InAl3P4 (space group P-43m), Br on P's site, an ordered alloy; r2SCAN with HSE06 band edges (remark: such peaks were too low in GaN); PL peak position for radiative hole capture by the 0 charge state: 0.72 eV